DFT results

| formula | space group | case | lab value | theory | calculated energy band gap [eV] |
|---|---|---|---|---|---|
| Hf2V3Mo2 | R-3m | - | - | DFT (r2SCAN) | 0.00 |
| SnS | P-6m2 | - | SnS (phase not stated): band gap = 1.11 eV (single crystal, 77 K, indirect, infrared transmission) | LDA (VWN) | 0.00 |
| chalcopyrite CdGeP2 | I-42d | +2.4% biaxial strain in the (110) plane | unstrained CdGeP2 (chalcopyrite, I-42d): band gap = 1.72 eV | DD-r2SCANH | 1.39 |
| Pb5S2I6 | C2/m | - | optical gap = 2.0 eV (single crystal, 298 K, approximate value, reflectance) | TASK | 2.84 |